Relaxed structures from a DFT study of a Ge vacancy near the interface of HfO2/SiO2 on Si0.75Ge0.25(001) strained to Si

They can include metastable forms and reference structures, such as a clean host or a free molecule. Learned potentials proposed many of the starting structures, and made any amorphous part.

A periodic cell (Ge21H4Hf33O130Si100, charge +1, net moment 1 μB), relaxed in r2SCAN:
288
Lattice="10.8885 0 0 0 10.8885 0 1.0626 -0.3853 38.1647" pbc="T T T"
O 2.824 2.76 0.116
Si 4.032 3.852 0.243
O 8.28 8.102 0.202
Si 9.444 9.24 0.222
Si 1.573 1.745 0.331
Si 1.98 7.033 0.311
Si 4.067 9.344 0.354
Si 7.461 1.795 0.534
Si 7.172 6.945 0.451
Si 9.066 3.589 0.593
Si 0.213 8.104 1.515
Ge 2.798 0.048 1.552
Si 8.486 0.029 1.652
Si 5.634 2.766 1.667
Si 3.061 5.486 1.677
Ge 5.558 8.105 1.729
Ge 0.053 2.754 1.781
Ge 8.173 5.369 1.892
Si 4.256 1.36 2.97
Ge 1.588 4.168 3.041
Si 9.783 6.758 2.988
Si 1.488 9.514 2.957
Ge 7.005 9.585 2.988
Si 9.742 1.289 3.169
Si 4.297 6.717 3.225
Si 6.74 4.069 3.312
Si 5.605 0.028 4.38
Si 2.922 2.686 4.361
Si 8.337 2.72 4.439
Si 0.212 5.488 4.443
Ge 8.374 8.122 4.371
Si 2.898 8.223 4.363
Si 0.241 10.838 4.462
Si 5.391 5.342 4.872
Si 6.972 1.371 5.727
Si 1.608 6.839 5.718
Si 1.604 1.368 5.77
Si 9.742 4.096 5.784
Si 6.994 6.79 5.849
Si 4.293 9.543 5.776
Si 9.742 9.496 5.753
Ge 3.2 5.472 6.927
Si 2.985 0.061 7.145
Si 0.263 2.753 7.13
Ge 5.625 2.817 7.065
Ge 8.39 0.025 7.154
Si 8.438 5.491 7.173
Ge 0.227 8.145 7.181
Si 5.702 8.235 7.179
Si 1.713 4.129 8.398
Si 4.32 1.426 8.521
Si 9.787 1.401 8.504
Ge 7.019 4.146 8.518
Si 4.38 6.831 8.513
Ge 1.603 9.587 8.527
Si 9.763 6.808 8.591
Si 7.054 9.562 8.567
Si 11.07 0.018 9.904
Si 5.732 0.073 9.899
Ge 8.399 2.703 9.939
Si 2.995 2.82 9.87
Si 0.322 5.457 9.858
Si 5.678 5.495 9.95
Ge 2.989 8.181 9.929
Si 8.404 8.197 9.943
Si 1.591 1.423 11.104
Si 9.777 4.143 11.221
Si 4.413 9.584 11.247
Si 4.347 4.132 11.344
Si 1.603 6.813 11.302
Si 7.032 6.851 11.29
Si 9.731 9.561 11.345
Si 7.031 1.364 11.385
Ge 2.992 0.123 12.486
Ge 11.09 2.672 12.526
Si 3.011 5.547 12.694
Ge 8.403 5.491 12.672
Ge 5.719 8.217 12.738
Si 11.134 8.187 12.665
Si 8.365 -0.01 12.79
Si 5.696 2.753 12.754
Si 1.683 9.607 13.849
Ge 1.588 4.091 13.873
Si 9.797 1.337 14.048
Si 4.318 1.347 14.062
Si 7.033 4.118 14.141
Si 9.787 6.866 14.076
Si 4.268 6.931 14.173
Ge 7.064 9.543 14.347
Si 2.661 2.514 15.225
Si 10.953 5.225 15.24
Si 0.57 0.176 15.279
Si 8.741 2.976 15.325
Si 3.283 8.787 15.349
Si 5.873 5.768 15.439
Si 5.083 10.439 15.397
Si 8.289 7.849 15.627
O 1.595 1.374 15.71
O 9.849 4.111 15.786
O 7.098 6.763 15.858
H 0.839 5.83 16.342
O 3.068 3.311 16.571
O 8.198 2.196 16.651
O 11.204 10.242 16.675
H 5.324 -0.011 16.801
O 2.489 8.662 16.805
O 5.151 5.411 16.852
O 8.923 8.085 17.12
Si 1.289 9.373 17.672
O 6.482 3.537 18.02
Si 2.6 3.391 18.124
Si 7.872 2.713 18.159
O 1.077 3.987 18.227
O 10.051 5.916 18.152
Si 5.336 4.652 18.267
Si 9.805 7.504 18.37
O 11.238 8.258 18.367
O 9.235 3.477 18.635
O 2.687 1.914 18.746
O 3.841 4.234 18.771
Si 10.511 4.496 18.815
O 1.973 10.286 18.813
O 7.469 1.495 19.114
O 5.975 5.566 19.438
Si 2.069 0.766 19.687
O 9.023 7.746 19.792
O 0.562 1.272 20.044
O 6.663 10.076 20.142
Si 7.531 0.549 20.417
O 10.729 4.736 20.383
O 9.126 0.256 20.607
O 2.929 0.57 21.032
Si 6.393 5.187 20.965
Si 10.391 1.031 21.22
O 7.835 4.525 21.235
Si 9.199 7.994 21.394
Hf 5.996 8.804 21.478
O 5.281 4.16 21.587
O 6.385 6.66 21.663
O 7.066 1.22 21.802
O 3.249 5.755 21.827
O 10.369 8.956 21.753
Hf 9.718 4.464 22
O 4.147 8.227 22.043
O 10.033 2.418 22.059
O 9.319 6.579 22.238
O 7.856 8.573 22.214
O 2.854 3.138 22.323
O 1.548 7.695 22.317
Si 3.888 4.363 22.353
O 11.051 0.282 22.499
Si 3.013 7.183 22.536
O 5.392 10.276 22.742
Hf 3.144 1.033 22.95
O 11.292 4.813 23.311
Hf 0.695 9.232 23.294
Hf 7.578 6.636 23.497
O 2.586 9.954 23.452
Hf 6.577 0.851 23.697
O 4.896 1.952 23.748
O 1.591 1.815 23.899
O 3.84 4.596 24.011
O 6.468 5.007 23.986
Hf 10.434 1.539 24.122
O 8.858 4.86 24.11
O 8.407 1.98 24.167
O 3.345 7.205 24.212
O 5.878 7.613 24.203
Hf 1.846 3.828 24.341
Hf 4.436 9.193 24.296
O 11.458 7.824 24.828
Hf 10.425 6.028 24.903
O 10.636 10.603 24.9
O 8.724 7.445 24.954
O 6.216 10.147 25.057
O 3.709 0.333 25.229
Hf 7.5 3.603 25.181
Hf 5.035 5.92 25.151
O 10.994 3.07 25.424
O 1.375 5.476 25.636
O 6.577 1.67 25.708
Hf 4.536 2.193 25.888
O 2.712 3.009 26.066
O 5.583 4.008 26.096
Hf 2.151 7.313 26.18
O 3.71 8.768 26.197
O 6.691 6.269 26.494
O 3.754 6.018 26.677
O 8.601 9.761 26.687
O 9.781 5.987 26.777
Hf 6.818 -0.252 26.923
O 1.451 0.772 27.023
Hf 8.292 7.579 26.951
O 1.274 9.115 27.039
Hf 10.518 10.419 26.956
O 7.987 3.75 27.078
Hf 3.015 10.469 27.074
O 9.917 1.45 27.204
Hf 0.929 2.711 27.322
O 4.685 0.887 27.523
O 6.493 8.813 27.733
Hf 6.499 4.91 28.059
O 1.932 6.893 28.24
O 9.965 7.932 28.193
O 7.256 1.126 28.358
O 10.38 3.906 28.375
Hf 8.867 2.488 28.55
O 2.231 3.779 28.49
O 4.895 3.662 28.622
Hf 3.368 5.463 28.66
O 8.013 6.164 28.719
Hf 9.945 5.847 28.919
O 5.211 6.383 29.02
O 2.762 9.709 29.039
O 10.61 10.325 29.042
Hf 0.822 8.503 29.147
Hf 5.586 1.872 29.369
O 0.906 1.858 29.525
O 7.285 3.459 29.577
Hf 5.757 8.321 29.561
O 5.396 10.474 29.831
O 3.718 1.498 30.069
O 11.053 6.928 30.291
O 9.257 1.864 30.449
Hf 2.342 2.957 30.368
O 2.888 5.105 30.551
O 7.366 8.196 30.552
Hf 3.594 10.352 30.69
Hf 10.881 0.478 30.755
O 9.52 4.648 30.919
O 4.396 8.462 31.072
O 0.901 9.35 31.06
O 5.84 2.49 31.415
Hf 7.912 3.228 31.566
O 1.934 0.845 31.771
O 1.043 3.676 31.829
Si 10.562 4.488 32.133
Si 7.693 8.393 32.121
O 3.489 3.372 32.241
O 7.063 4.91 32.269
Hf 11.143 7.854 32.306
O 2.374 7.203 32.436
O 9.153 7.829 32.39
O 9.869 0.081 32.458
O 7.447 9.939 32.504
Hf 2.498 5.174 32.622
Si 4.816 2.59 32.684
O 7.795 1.697 32.819
O 11.217 5.801 32.798
O 6.484 7.576 32.941
O 3.193 9.828 32.884
Si 8.397 0.235 33.103
O 4.243 1.112 33.07
O 4.703 5.931 33.116
Hf 4.034 7.942 33.131
Si 2.73 0.468 33.16
O 9.75 3.567 33.24
Si 6.352 5.924 33.27
O 5.416 3.311 34.025
O 11.175 8.687 34.118
O 1.896 0.786 34.472
O 2.413 5.167 34.594
O 8.253 0.056 34.735
O 7.145 5.825 34.701
Si 9.953 3.422 34.896
O 3.394 7.584 35
O 11.474 2.881 35.275
O 9.612 4.9 35.442
O 9.226 7.445 35.447
O 3.462 2.534 35.521
O 8.762 2.501 35.453
Si 5.089 2.783 35.544
Si 10.733 8.1 35.54
Si 1.927 1.956 35.599
Si 8.456 6.034 35.644
Si 2.419 6.418 35.61
Si 7.778 1.233 35.73
O 6.164 1.548 35.684
O 11.802 6.948 35.926
O 5.43 3.768 36.811
O 10.774 9.173 36.801
O 1.831 1.25 37.062
O 2.836 5.836 37.087
O 7.86 5.934 37.162
O 8.075 0.784 37.254
H 5.854 9.502 37.341
H 10.546 3.771 37.458
O 4.003 7.889 38.022

A periodic cell (Ge21H4Hf33O130Si100, charge +2), relaxed in r2SCAN:
288
Lattice="10.8885 0 0 0 10.8885 0 1.0626 -0.3853 38.1647" pbc="T T T"
O 2.857 2.779 0.153
Si 4.068 3.87 0.243
O 8.319 8.104 0.215
Si 9.474 9.251 0.206
Si 1.596 1.783 0.349
Si 1.99 7.028 0.315
Si 4.067 9.392 0.323
Si 7.197 6.958 0.428
Si 7.518 1.83 0.538
Si 9.152 3.622 0.642
Si 0.232 8.114 1.516
Si 8.53 0.049 1.647
Ge 2.809 0.081 1.591
Si 5.675 2.787 1.685
Si 3.085 5.49 1.698
Ge 5.589 8.17 1.679
Ge 0.133 2.782 1.887
Ge 8.177 5.386 1.916
Si 4.318 1.352 2.991
Si 9.82 6.751 2.977
Si 1.477 9.543 2.96
Ge 7.056 9.586 2.955
Si 9.74 1.315 3.194
Ge 1.765 4.131 3.191
Si 4.303 6.823 3.161
Si 6.715 4.118 3.342
Si 5.65 -0.017 4.372
Ge 8.422 8.136 4.367
Si 2.877 8.256 4.354
Si 0.242 -0.024 4.472
Si 8.303 2.732 4.46
Si 0.238 5.473 4.456
Si 3.184 2.652 4.616
Si 5.356 5.503 4.812
Si 6.956 1.34 5.737
Si 1.6 6.864 5.72
Si 1.624 1.352 5.798
Si 9.736 4.091 5.776
Si 7.006 6.834 5.823
Si 4.287 9.542 5.769
Si 9.751 9.518 5.765
Ge 5.32 2.699 6.848
Ge 3.242 5.52 6.862
Si 0.263 2.749 7.138
Si 2.941 -0.006 7.18
Ge 8.381 0.025 7.153
Si 8.375 5.456 7.154
Ge 11.069 8.118 7.176
Si 5.701 8.246 7.18
Si 1.734 4.139 8.354
Ge 6.837 4.08 8.353
Si 4.277 1.356 8.53
Si 9.765 1.405 8.5
Si 4.357 6.853 8.501
Ge 1.543 9.542 8.541
Si 9.715 6.767 8.574
Si 7.052 9.559 8.566
Si 0.305 5.432 9.829
Si 5.709 0.049 9.903
Si 11.031 0.009 9.909
Ge 8.286 2.719 9.851
Si 2.97 2.8 9.852
Si 5.628 5.46 9.902
Ge 2.957 8.163 9.936
Si 8.379 8.172 9.937
Si 1.561 1.411 11.089
Si 9.716 4.12 11.155
Si 6.996 6.809 11.248
Si 4.384 9.563 11.236
Si 4.314 4.112 11.325
Si 1.569 6.788 11.29
Si 9.7 9.541 11.338
Si 7.003 1.358 11.365
Ge 2.963 0.111 12.488
Ge 11.028 2.658 12.501
Si 5.667 2.74 12.744
Si 2.975 5.521 12.682
Ge 8.368 5.464 12.658
Ge 5.686 8.178 12.726
Si 11.105 8.166 12.655
Si 8.331 -0.025 12.772
Ge 1.541 4.069 13.843
Si 1.651 9.585 13.836
Si 9.763 1.313 14.033
Si 4.292 1.336 14.055
Si 7.003 4.096 14.133
Si 9.757 6.841 14.056
Si 4.229 6.906 14.161
Ge 7.036 9.518 14.318
Si 2.624 2.506 15.216
Si 10.923 5.204 15.235
Si 0.54 0.158 15.279
Si 8.712 2.949 15.33
Si 3.252 8.771 15.344
Si 5.842 5.75 15.442
Si 5.061 10.423 15.384
Si 8.268 7.829 15.624
O 1.562 1.361 15.688
O 9.821 4.088 15.766
O 7.069 6.751 15.829
H 0.819 5.808 16.328
O 3.03 3.315 16.549
O 8.182 2.167 16.651
O 11.182 10.224 16.668
H 5.323 -0.04 16.786
O 2.466 8.653 16.796
O 5.12 5.412 16.852
O 8.903 8.063 17.108
Si 1.268 9.361 17.677
O 6.479 3.547 17.976
Si 2.58 3.377 18.116
O 10.031 5.899 18.134
Si 7.854 2.705 18.16
O 1.06 3.979 18.216
Si 5.323 4.642 18.267
Si 9.785 7.484 18.37
O 11.218 8.238 18.353
O 9.224 3.462 18.62
O 2.667 1.891 18.71
O 3.83 4.208 18.757
Si 10.495 4.485 18.815
O 1.953 10.274 18.81
O 7.423 1.506 19.121
O 5.963 5.552 19.434
Si 2.059 0.759 19.685
O 9.005 7.734 19.784
O 0.558 1.273 20.043
O 6.653 10.072 20.137
Si 7.519 0.545 20.417
O 10.715 4.734 20.377
O 9.12 0.265 20.573
O 2.929 0.571 21.021
Si 6.39 5.185 20.966
Si 10.378 1.031 21.214
O 7.832 4.521 21.222
Si 9.194 7.991 21.389
Hf 5.99 8.806 21.486
O 5.28 4.157 21.587
O 6.386 6.661 21.656
O 10.373 8.949 21.727
O 7.072 1.209 21.808
O 3.249 5.753 21.825
Hf 9.71 4.461 22.004
O 4.141 8.226 22.033
O 10.023 2.418 22.051
O 9.313 6.578 22.233
O 7.857 8.577 22.211
O 2.856 3.135 22.32
O 1.545 7.691 22.314
Si 3.888 4.362 22.355
O 11.025 0.275 22.494
Si 3.01 7.181 22.533
O 5.38 10.282 22.743
Hf 3.147 1.031 22.946
O 11.289 4.811 23.307
Hf 0.689 9.228 23.284
O 2.577 9.955 23.445
Hf 7.575 6.64 23.498
Hf 6.575 0.849 23.704
O 4.896 1.954 23.749
O 1.587 1.81 23.887
O 3.838 4.596 24.012
O 6.467 5.01 23.986
Hf 10.431 1.536 24.12
O 8.857 4.86 24.105
O 8.404 1.983 24.169
O 3.343 7.207 24.209
O 5.874 7.617 24.195
Hf 1.843 3.825 24.337
Hf 4.428 9.196 24.298
O 11.456 7.824 24.823
Hf 10.425 6.027 24.9
O 10.637 10.603 24.901
O 8.724 7.445 24.952
O 6.214 10.146 25.058
O 3.707 0.33 25.225
Hf 7.498 3.605 25.183
Hf 5.034 5.922 25.151
O 10.995 3.068 25.421
O 1.374 5.475 25.631
O 6.576 1.671 25.711
Hf 4.535 2.196 25.886
O 2.709 3.008 26.063
O 5.58 4.009 26.098
Hf 2.148 7.313 26.176
O 3.708 8.767 26.197
O 6.691 6.271 26.494
O 3.752 6.02 26.677
O 8.602 9.763 26.686
O 9.781 5.987 26.775
Hf 6.82 -0.251 26.923
Hf 8.293 7.581 26.95
O 1.452 0.775 27.029
O 1.273 9.116 27.037
Hf 10.519 10.421 26.955
O 7.986 3.751 27.08
Hf 3.016 10.47 27.073
O 9.92 1.452 27.206
Hf 0.93 2.714 27.319
O 4.681 0.891 27.524
O 6.497 8.814 27.735
Hf 6.5 4.913 28.062
O 1.925 6.891 28.237
O 9.968 7.934 28.19
O 7.256 1.126 28.361
O 10.381 3.907 28.378
Hf 8.867 2.489 28.548
O 2.234 3.781 28.491
O 4.896 3.664 28.631
Hf 3.369 5.468 28.658
O 8.017 6.165 28.722
Hf 9.949 5.851 28.915
O 5.213 6.388 29.022
O 2.767 9.705 29.035
O 10.613 10.327 29.046
Hf 0.827 8.508 29.142
Hf 5.587 1.871 29.37
O 0.914 1.86 29.537
O 7.288 3.459 29.581
Hf 5.765 8.327 29.565
O 5.392 10.472 29.833
O 3.722 1.496 30.083
O 11.054 6.938 30.294
Hf 2.352 2.962 30.369
O 9.259 1.863 30.452
O 2.889 5.115 30.553
O 7.377 8.217 30.559
Hf 3.587 10.35 30.691
Hf 10.888 0.483 30.756
O 9.53 4.646 30.926
O 4.402 8.464 31.079
O 0.926 9.357 31.058
O 5.854 2.479 31.423
Hf 7.922 3.226 31.563
O 1.94 0.849 31.794
O 1.059 3.68 31.837
Si 10.577 4.492 32.135
Si 7.706 8.407 32.127
O 3.508 3.383 32.242
O 7.075 4.91 32.269
Hf 11.156 7.857 32.294
O 2.388 7.21 32.446
O 9.166 7.843 32.399
O 9.883 0.085 32.468
O 7.458 9.949 32.529
Hf 2.512 5.181 32.618
Si 4.829 2.594 32.688
O 7.815 1.711 32.842
O 11.231 5.807 32.798
O 6.499 7.582 32.943
O 3.211 9.835 32.899
Si 8.415 0.245 33.115
O 4.25 1.128 33.105
O 4.719 5.937 33.125
Hf 4.053 7.95 33.127
Si 2.743 0.472 33.176
O 9.774 3.575 33.253
Si 6.368 5.93 33.265
O 5.43 3.319 34.032
O 11.205 8.691 34.115
O 1.923 0.787 34.507
O 2.426 5.174 34.599
O 7.176 5.83 34.695
O 8.283 0.072 34.754
Si 9.982 3.437 34.9
O 3.421 7.594 35.013
O 11.497 2.892 35.296
O 8.789 2.527 35.477
Si 5.112 2.793 35.546
O 9.65 4.914 35.458
O 9.252 7.458 35.458
Si 10.762 8.108 35.531
Si 1.949 1.971 35.614
O 3.486 2.542 35.56
Si 8.486 6.042 35.63
Si 2.443 6.429 35.606
Si 7.808 1.255 35.737
O 6.192 1.566 35.709
O 11.831 6.966 35.95
O 5.457 3.782 36.819
O 10.796 9.19 36.795
O 1.835 1.295 37.102
O 2.868 5.843 37.089
O 7.886 5.937 37.154
O 8.111 0.821 37.272
H 5.773 9.574 37.277
H 10.664 3.819 37.523
O 4.01 7.903 38.071

A periodic cell (Ge21H4Hf33O130Si100, net moment 2 μB), relaxed in r2SCAN:
288
Lattice="10.8885 0 0 0 10.8885 0 1.0626 -0.3853 38.1647" pbc="T T T"
O 2.879 2.754 0.07
O 8.334 8.131 0.139
Si 4.071 3.87 0.22
Si 9.496 9.268 0.213
Si 1.611 1.764 0.338
Si 1.999 7.018 0.324
Si 4.082 9.363 0.291
Si 7.229 6.978 0.413
Si 7.564 1.814 0.492
Si 9.237 3.583 0.537
Ge 2.83 0.055 1.545
Si 0.264 8.135 1.517
Si 5.704 2.781 1.601
Ge 5.61 8.181 1.647
Si 8.54 0.056 1.652
Si 3.075 5.458 1.684
Ge 8.323 5.381 1.753
Ge 0.177 2.784 1.871
Si 4.267 1.427 2.886
Si 9.868 6.74 2.953
Si 1.527 9.529 2.986
Ge 7.009 9.644 2.965
Si 6.915 4.095 3.148
Si 4.346 6.803 3.106
Si 9.794 1.298 3.184
Ge 1.851 4.02 3.211
Si 5.552 0.106 4.386
Si 8.351 2.712 4.425
Si 0.291 5.417 4.447
Ge 8.414 8.14 4.362
Si 2.912 8.192 4.368
Si 0.281 -0.024 4.489
Si 5.595 5.43 4.527
Si 4.068 4.032 5.629
Si 6.957 1.389 5.749
Si 1.597 1.393 5.818
Si 9.736 4.089 5.782
Si 7.011 6.808 5.808
Si 1.554 6.859 5.761
Si 9.735 9.535 5.769
Si 4.268 9.556 5.764
Ge 8.335 0.012 7.13
Ge 5.513 2.738 7.063
Ge 2.898 5.465 7.134
Si 2.954 0.052 7.163
Si 0.205 2.732 7.164
Si 8.39 5.468 7.158
Si 5.646 8.195 7.151
Ge 11.046 8.154 7.168
Si 9.715 1.374 8.521
Si 1.528 4.116 8.544
Ge 6.94 4.116 8.491
Si 4.3 6.816 8.525
Ge 1.547 9.572 8.536
Si 4.278 1.381 8.574
Si 9.699 6.798 8.591
Si 6.991 9.538 8.552
Si 5.672 0.033 9.922
Si 11.015 0.006 9.906
Ge 8.311 2.703 9.922
Si 2.928 2.797 9.894
Si 11.073 5.45 9.944
Si 5.611 5.47 9.93
Ge 2.942 8.17 9.943
Si 8.34 8.186 9.936
Si 1.53 1.401 11.127
Si 4.288 4.117 11.349
Si 9.664 4.115 11.265
Si 1.539 6.808 11.322
Si 6.962 6.831 11.279
Si 9.674 9.546 11.347
Si 4.349 9.564 11.275
Si 6.978 1.345 11.39
Ge 2.933 0.107 12.502
Ge 11.022 2.661 12.534
Si 2.953 5.533 12.699
Ge 8.309 5.477 12.688
Ge 5.656 8.19 12.742
Si 11.074 8.181 12.678
Si 8.313 -0.023 12.793
Si 5.636 2.732 12.757
Ge 1.533 4.071 13.878
Si 1.623 9.596 13.872
Si 4.262 1.331 14.072
Si 9.744 1.319 14.063
Si 9.72 6.849 14.075
Si 6.961 4.101 14.156
Si 4.213 6.908 14.185
Ge 7.011 9.522 14.344
Si 2.613 2.502 15.228
Si 10.894 5.211 15.231
Si 0.521 0.174 15.298
Si 8.687 2.968 15.321
Si 5.819 5.754 15.448
Si 3.234 8.768 15.351
Si 5.03 10.417 15.396
Si 8.231 7.832 15.627
O 1.544 1.374 15.743
O 9.792 4.101 15.801
O 7.04 6.749 15.887
H 0.774 5.82 16.337
O 3.044 3.302 16.574
O 8.149 2.195 16.66
O 11.163 10.242 16.705
H 5.271 -0.04 16.803
O 2.449 8.646 16.821
O 5.105 5.397 16.872
O 8.878 8.068 17.125
Si 1.252 9.361 17.678
Si 2.575 3.377 18.12
O 6.452 3.534 18.069
Si 7.843 2.708 18.164
O 1.05 3.971 18.231
O 10.014 5.904 18.166
Si 5.298 4.646 18.281
Si 9.767 7.494 18.364
O 11.199 8.247 18.381
O 2.664 1.899 18.745
O 9.21 3.461 18.653
O 3.807 4.216 18.793
Si 10.486 4.483 18.81
O 1.942 10.262 18.833
O 7.453 1.482 19.118
O 5.933 5.572 19.451
Si 2.047 0.752 19.683
O 8.99 7.737 19.798
O 11.433 1.268 20.05
O 6.652 10.065 20.147
Si 7.518 0.54 20.416
O 10.715 4.723 20.382
O 9.111 0.245 20.62
O 2.91 0.564 21.033
Si 6.378 5.181 20.963
Si 10.377 1.023 21.223
O 7.823 4.523 21.235
Si 9.187 7.985 21.392
Hf 5.989 8.79 21.476
O 5.276 4.148 21.595
O 6.376 6.652 21.672
O 7.053 1.214 21.802
O 3.243 5.748 21.828
O 10.358 8.944 21.755
Hf 9.707 4.455 21.992
O 4.139 8.221 22.047
O 10.021 2.408 22.067
O 9.312 6.571 22.242
O 7.847 8.564 22.222
O 2.844 3.132 22.327
O 1.541 7.686 22.318
Si 3.881 4.355 22.353
O 11.039 0.272 22.502
Si 3.005 7.175 22.536
O 5.384 10.268 22.739
Hf 3.137 1.023 22.943
O 11.284 4.804 23.308
Hf 0.686 9.225 23.291
Hf 7.573 6.627 23.497
O 2.578 9.946 23.452
Hf 6.57 0.842 23.694
O 4.891 1.945 23.745
O 1.585 1.803 23.897
O 3.833 4.589 24.012
O 6.462 4.997 23.983
Hf 10.429 1.53 24.124
O 8.852 4.854 24.113
O 8.401 1.97 24.168
O 3.339 7.196 24.211
O 5.871 7.605 24.205
Hf 1.839 3.818 24.335
Hf 4.431 9.185 24.292
O 11.455 7.819 24.827
Hf 10.423 6.022 24.896
O 10.632 10.592 24.9
O 8.723 7.441 24.951
Hf 5.032 5.912 25.149
O 6.215 10.138 25.053
O 3.71 0.322 25.225
Hf 7.495 3.595 25.176
O 10.993 3.062 25.422
O 1.373 5.469 25.628
O 6.572 1.662 25.705
Hf 4.533 2.186 25.881
O 2.709 3.001 26.062
O 5.58 4 26.095
Hf 2.149 7.305 26.175
O 3.71 8.759 26.195
O 6.694 6.261 26.488
O 3.752 6.011 26.673
O 8.599 9.758 26.685
O 9.784 5.984 26.772
Hf 6.815 -0.256 26.918
Hf 8.294 7.574 26.947
O 1.453 0.764 27.017
O 1.277 9.108 27.035
Hf 10.518 10.408 26.955
O 7.99 3.745 27.068
Hf 3.017 10.461 27.071
O 9.921 1.441 27.197
Hf 0.936 2.704 27.321
O 4.686 0.881 27.517
O 6.49 8.807 27.723
Hf 6.505 4.905 28.056
O 1.936 6.889 28.235
O 9.97 7.934 28.184
O 7.261 1.122 28.351
O 10.386 3.902 28.364
Hf 8.872 2.484 28.54
O 2.238 3.779 28.484
O 4.9 3.659 28.623
Hf 3.375 5.461 28.658
O 8.02 6.161 28.712
Hf 9.953 5.844 28.914
O 5.22 6.38 29.012
O 2.77 9.705 29.034
O 10.617 10.322 29.04
Hf 0.831 8.5 29.143
Hf 5.593 1.867 29.367
O 0.922 1.856 29.514
O 7.296 3.459 29.566
Hf 5.763 8.319 29.556
O 5.405 10.473 29.826
O 3.725 1.494 30.062
O 11.064 6.928 30.28
O 9.274 1.869 30.435
Hf 2.355 2.959 30.364
O 2.9 5.103 30.546
O 7.381 8.196 30.534
Hf 10.898 0.479 30.749
Hf 3.602 10.349 30.689
O 9.537 4.656 30.897
O 4.404 8.46 31.06
O 0.921 9.35 31.052
O 5.851 2.489 31.4
Hf 7.927 3.232 31.556
O 1.943 0.843 31.771
O 1.054 3.676 31.818
Si 10.575 4.494 32.116
Si 7.71 8.396 32.104
O 3.503 3.369 32.233
O 7.072 4.919 32.233
Hf 11.164 7.858 32.307
O 9.88 0.083 32.441
O 2.393 7.201 32.431
O 9.172 7.836 32.37
O 7.46 9.943 32.478
Hf 2.513 5.172 32.624
Si 4.832 2.585 32.675
O 7.807 1.697 32.794
O 11.234 5.803 32.784
O 6.5 7.581 32.92
O 3.207 9.823 32.872
O 4.259 1.103 33.046
Si 8.408 0.237 33.087
O 4.725 5.931 33.106
Hf 4.053 7.939 33.132
Si 2.745 0.463 33.159
O 9.751 3.582 33.217
Si 6.375 5.927 33.251
O 5.446 3.303 34.006
O 11.204 8.709 34.1
O 1.926 0.771 34.481
O 2.439 5.176 34.587
O 8.265 0.057 34.711
O 7.191 5.827 34.662
Si 9.981 3.43 34.877
O 3.422 7.584 34.993
O 11.508 2.882 35.211
O 8.79 2.503 35.419
O 9.645 4.906 35.428
O 9.264 7.46 35.406
O 3.49 2.533 35.485
Si 5.118 2.789 35.535
Si 10.765 8.125 35.531
Si 1.955 1.962 35.593
Si 8.493 6.051 35.621
Si 2.442 6.422 35.615
Si 7.813 1.234 35.721
O 6.2 1.558 35.682
O 11.825 6.959 35.895
O 5.451 3.796 36.776
O 10.827 9.2 36.781
O 1.847 1.293 37.066
O 2.843 5.835 37.084
O 7.88 5.975 37.123
O 8.158 0.776 37.223
H 5.761 9.559 37.234
H 10.809 3.649 37.39
O 4.043 7.855 38.013
